DFT results

Calculations on the gas-phase insertion Mo((CH3)3CN)2Cl2 + SiH2 → Mo((CH3)3CN)2(SiH2Cl)Cl with ωB97X-D3(BJ) yield a partial charge on the product's molybdenum atom (Hirshfeld scheme) of 0.59 e and a partial charge on the product's silicon atom (Hirshfeld scheme) of 0.17 e.